First-principles data

HSEsol predicts that the (11-20) face of Zr4C2TeSe (P-6m2) (film thickness 8.7 Å) has an electronic density of states near the Fermi level (within about 0.2 eV) of 0.466 states/eV per atom.